DFT results

[Eliashberg theory (on r²SCAN's linear response, with PBEsol's spin-orbit correction)] Ta2NbB2 [P4/mbm]: Sommerfeld constant from r2SCAN with any spin-orbit coupling correction included = 3.37 mJ/(mol K²), r2SCAN superconducting critical temperature from the anisotropic Eliashberg equations with any spin–orbit coupling (SOC) correction applied = 0.0 K, electron-phonon coupling strength = 0.19, isotropic Eliashberg T_c = 0.0 K, λ⟨ω²⟩ (r2SCAN, with any SOC correction) = 262 meV², ω_log (r2SCAN, with any SOC correction) = 27.8 meV
[r2SCAN meta-GGA] NdPt4Sr [F-43m]: ratio of the two largest principal plasma energies (smaller/larger) = 1, solar absorptance of a flat surface = 40 %, luminous transmittance in daylight (10 nm film) = 25 %, localized surface plasmon resonance quality factor −ε_1/ε_2 at 633 nm = 0.15, R(633 nm) = 59 %, polarization contrast in reflectance at 633 nm = 0 points
[r2SCAN meta-GGA] Mn2Fe21B6 [Fm-3m]: cell volume per atom = 10 A^3/atom
[BSE on r²SCAN] AlGa2N3 [Imm2]: X-ray linear dichroism (XLD) at the nitrogen K edge = 1.31 Mb, energy of the first N K-edge peak below the conduction band minimum (BSE) = -1.3 eV
[r2SCAN meta-GGA] AuF6Sb [P-1]: formation energy from the elements = -2.0 eV per atom
[Boltzmann equation in r²SCAN+rVV10] KGaSb4 [Pnma]: Wigner coherence term as a fraction of the total lattice thermal conductivity at 300 K (r2SCAN, Boltzmann transport) = 4.58 %, κ_L anisotropy (max/min) at 300 K from the r²SCAN phonon BTE = 4.58, smallest eigenvalue of the κ_L tensor at 300 K (r2SCAN-BTE) = 0.73 W/m·K, mean relative spectral width of the phonon modes at 300 K from Boltzmann transport theory at the r²SCAN level = 1.47 %, average κ_lat (r2SCAN+vdW, 300 K) = 1.6 W/m·K
[r²SCAN+U] spinel Mg2O4Si: calculated density = 3.57 g/cm³, decomposition energy (negative if stable) = 55 meV per atom; vs experiment: density = 3.559 g/cm³ (γ, ringwoodite, spinel, 298 K)
[r²SCAN's bands with HSE06's correction to the gap (with spin-orbit coupling)] As2CaZn2 [P-3m1], temperature: 600, carriers: electrons, doping: 19: calculated E_g^SOC = 1.13 eV
[r²SCAN+rVV10, for the best-conducting or the mean polarisation] Bi4GaTe7 [P-3m1]: interband onset energy (interband ε₂ = 1, best-conducting or average polarisation) = 0.37 eV
[r2SCAN meta-GGA] (211)-oriented AlHf2Tc surface [Fm-3m]: work function Φ = 3.6 eV
[r2SCAN meta-GGA] (010)-oriented CsHg2S4Tl surface [I222]: VBM depth below vacuum = 6.2 eV
[r²SCAN+rVV10] MgAu2GeSe4 [I-4]: formation energy from the elements = -0.4 eV per atom